crystal & symmetry & system & theory & remark & result \\
\hline
cubic ZrC & - & - & SCAN & - & D(E) averaged from about 0.2 eV below to about 0.2 eV above E$_{F}$ 0.134 states/eV per atom \\
hexagonal Ta$_{2}$VN$_{3}$ & P-6 & - & DFT (r2SCAN) & doubtful & D(E) averaged from about 0.2 eV below to about 0.2 eV above E$_{F}$ 0.168 states/eV per atom \\
tetragonal CoAl$_{4}$ & I4/m & - & DFT (PBEsol) & - & D(E) averaged from about 0.2 eV below to about 0.2 eV above E$_{F}$ 0.469 states/eV per atom; direction-averaged ω$_{p}$ 5.120 eV; in-plane Drude plasma frequency 4.377 eV; bare c-axis plasma frequency ω$_{p}$,c 6.351 eV; orientationally averaged ρλ figure of merit 12.05 10⁻¹⁶ Ω m²; bulk resistivity × MFP, basal plane 15.17 10⁻¹⁶ Ω m² \\
A15-type V$_{3}$Ge & - & - & DFT (PBEsol) & - & D(E) averaged from about 0.2 eV below to about 0.2 eV above E$_{F}$ 1.478 states/eV per atom \\
orthorhombic MoAg$_{2}$ & Immm & lattice parameters set to MoPt$_{2}$ values & DFT (PBEsol) & - & D(E) averaged from about 0.2 eV below to about 0.2 eV above E$_{F}$ 1.055 states/eV per atom; ⟨v$_{F}$⟩ 3.042 10⁵ m/s; spin polarization near E$_{F}$ 8.55 %; maximum spin magnetic moment on a single atom 0.423 Bohr magnetons \\
A15 Nb$_{3}$Ga & Pm-3n & - & revPBE & - & D(E) averaged from about 0.2 eV below to about 0.2 eV above E$_{F}$ 1.475 states/eV per atom \\
hexagonal ReC$_{2}$ & P6$_{3}$/mmc & lattice parameters set to ReB$_{2}$ values & DFT (PBEsol) & - & D(E) averaged from about 0.2 eV below to about 0.2 eV above E$_{F}$ 0.563 states/eV per atom; direction-averaged ω$_{p}$ 8.281 eV; in-plane Drude plasma frequency 7.903 eV; bare c-axis plasma frequency ω$_{p}$,c 8.990 eV; orientationally averaged ρλ figure of merit 4.736 10⁻¹⁶ Ω m²; bulk resistivity × MFP, basal plane 5.638 10⁻¹⁶ Ω m² \\
hexagonal NbMoAlC & P-6m2 & - & DFT (PBEsol) & - & D(E) averaged from about 0.2 eV below to about 0.2 eV above E$_{F}$ 0.419 states/eV per atom; G$_{VRH}$ 127.0 GPa; Young's modulus E in the Hill approximation 312.8 GPa; elastic stiffness c11 347.9 GPa; elastic stiffness c12 84.41 GPa; elastic stiffness c13 140.4 GPa \\
tetragonal Zr$_{2}$Ni & I4/mcm & - & DFT (r2SCAN) & - & D(E) averaged from about 0.2 eV below to about 0.2 eV above E$_{F}$ 0.938 states/eV per atom \\
trigonal WMoCAl & P3m1 & - & DFT (PBEsol) & - & D(E) averaged from about 0.2 eV below to about 0.2 eV above E$_{F}$ 0.588 states/eV per atom; ⟨v$_{F}$⟩ 3.466 10⁵ m/s; G$_{VRH}$ 119.8 GPa; Young's modulus E in the Hill approximation 307.7 GPa; elastic stiffness c11 365.1 GPa; elastic stiffness c12 216.2 GPa \\
orthorhombic WTiN & Pmn2$_{1}$ & - & DFT (r2SCAN) & - & D(E) averaged from about 0.2 eV below to about 0.2 eV above E$_{F}$ 0.481 states/eV per atom; G$_{VRH}$ 149.2 GPa; Young's modulus E in the Hill approximation 381.2 GPa; direction-averaged ω$_{p}$ 4.736 eV; orientationally averaged ρλ figure of merit 10.80 10⁻¹⁶ Ω m²; ν (Hill average) 0.278 \\
cubic AuAgCd$_{2}$ & Fm-3m & - & r2SCAN+rVV10 & - & D(E) averaged from about 0.2 eV below to about 0.2 eV above E$_{F}$ 0.239 states/eV per atom; ⟨v$_{F}$⟩ 15.08 10⁵ m/s \\
L10 NiCu & P4/mmm & - & DFT (PBEsol) & doubtful & D(E) averaged from about 0.2 eV below to about 0.2 eV above E$_{F}$ 1.162 states/eV per atom \\
Lu & P63/mmc & - & DFT (r2SCAN) & - & D(E) averaged from about 0.2 eV below to about 0.2 eV above E$_{F}$ 1.639 states/eV per atom; ⟨v$_{F}$⟩ 3.050 10⁵ m/s; direction-averaged ω$_{p}$ 4.115 eV; in-plane Drude plasma frequency 3.429 eV; bare c-axis plasma frequency ω$_{p}$,c 5.225 eV; orientationally averaged ρλ figure of merit 10.04 10⁻¹⁶ Ω m² \\
B2 MgY & Pm-3m & - & DFT (PBEsol) & - & D(E) averaged from about 0.2 eV below to about 0.2 eV above E$_{F}$ 1.262 states/eV per atom; ⟨v$_{F}$⟩ 3.015 10⁵ m/s; direction-averaged ω$_{p}$ 3.794 eV; orientationally averaged ρλ figure of merit 11.24 10⁻¹⁶ Ω m² \\
TaNb2N3 & P-62m & - & AM05 & doubtful & D(E) averaged from about 0.2 eV below to about 0.2 eV above E$_{F}$ 0.084 states/eV per atom \\